Simulation summary

- the reaction N2H4* → 2 NH2* on Rh(111) precovered with 3.0 PF3 per nm², 1.01 nm² cell: RPBE//rev-vdW-DF2 activation barrier relative to the adsorbed reactant 0.51 eV, reverse activation energy relative to the separately adsorbed products 1.64 eV, E_TS(covered) − E_TS(clean), both relative to the gas phase 0.03 eV
- Ru(0001) surface step CH3CH(CH3)OH(a) → CH3CH(CH3)O(a) + H(a) (1.9 MeCp/nm² preadsorbed), A = 1.59 nm²: rev-vdW-DF2 (remark: this method missed its lab check on clean surfaces' barriers) activation barrier relative to the adsorbed reactant 0.60 eV
- the reaction (CH3)2NNH2* → N(CH3)2* + NH2* on Mo(110) precovered with 2.7 CH2CHCH2 per nm², 1.12 nm² cell: RPBE//rev-vdW-DF2 (remark: the layer rearranges into a higher form than its reference, and a lower one may exist) activation barrier relative to the adsorbed reactant 0.64 eV, E_TS(covered) − E_TS(clean), both relative to the gas phase 0.96 eV
- SiH3OC(CH3)(CHC(CH3)(O))* → SiH2OC(CH3)(CHC(CH3)(O))* + H* on Ir(100): RPBE//rev-vdW-DF2 (remark: a lower, chelated state may have been missed; it probably has a faster way to split; the saddle is mainly another motion than the bond's breaking) activation barrier relative to the adsorbed reactant 0.14 eV
- elementary step SiClCH2CHCH2* → SiCH2CHCH2* + Cl* at the Co/Si-terminated (110) surface of CoSi2: optB88-vdW//rev-vdW-DF2 (remark: the same calculation in rev-vdW-DF2 missed its lab check; the surface itself rearranges) activation barrier relative to the adsorbed reactant 0.90 eV
- Al(CH3)2Cl* scission to Al(CH3)2* + Cl* on Al-terminated RuAl (100) precovered by 2.5 C5H4Et (EtCp) nm⁻², A = 1.61 nm²: optB88-vdW//rev-vdW-DF2 (remark: the same calculation in rev-vdW-DF2 missed its lab check on clean surfaces' barriers; the saddle has no imaginary mode on a rigid slab; the layer rearranges into a higher form than its reference, and a lower one may exist; the search may have missed a lower arrangement of the layer) activation barrier relative to the adsorbed reactant 0.28 eV
- Al(C2H5)3* → Al(C2H5)2* + C2H5* on the (111) face of Al3Sc, Al/Sc-terminated, with 5.2 C2H5 nm⁻² preadsorbed, A = 1.16 nm²: rev-vdW-DF2 (remark: this method missed its lab check on clean surfaces' barriers; the layer rearranges into a higher form than its reference, and a lower one may exist) activation barrier relative to the adsorbed reactant 2.02 eV, apparent activation energy relative to the gas-phase reactant 1.34 eV
- reaction Al(N(CH3)2)3* → Al(N(CH3)2)2* + N(CH3)2* on Al/Ni-terminated NiAl(110) precovered with 21.9 Ni per nm², A = 1.64 nm²: r2SCAN+rVV10//rev-vdW-DF2 (remark: the same calculation in rev-vdW-DF2 missed its lab check on clean surfaces' barriers; may include the slab's own magnetism; the program warned about an electronic state) activation barrier relative to the adsorbed reactant 0.64 eV, apparent activation energy relative to the gas-phase reactant -3.62 eV, E_TS(covered) − E_TS(clean), both relative to the gas phase -1.61 eV
- MoI4(ads) → MoI3(ads) + I(ads) on Si-terminated Mo5Si3(110): optB88-vdW//rev-vdW-DF2 (remark: the same calculation in rev-vdW-DF2 missed its lab check; it probably has a faster way to split; only an estimate, as no saddle converged) activation barrier relative to the adsorbed reactant 0.42 eV, apparent activation energy relative to the gas-phase reactant -3.17 eV